{"compound": "Ba1 Nb1 O6 Ta1", "space_group": "Pmc21", "method": "GGA-PBEsol", "mean atomic volume [Å³/atom]": 13.7}
{"compound": "As1 Mg3 Na1 Si1", "space_group": "P4/nmm", "method": "HSE06", "mean atomic volume [Å³/atom]": 22.2}